formula, space group, system, theory, calculated gap between filled and empty levels [eV]
stannite CdCu2GeTe4, -, -, TPSSh, 0.492
GaAl6P2As5, R3m, "neutral As vacancy (site 1 of 5), 42-atom cell", PBEsol, 0.000